1. L12 Ir₃V, at the r2SCAN equilibrium geometry: r2SCAN + spin-orbit coupling + Boltzmann transport with a constant relaxation time (remark: the same calculation in r2SCAN missed its lab check on Hall coefficients for a constant mean free path) ordinary RH at 295 K (low-field limit, negative if electron-like) 3.25 ×10⁻¹⁰ m³/C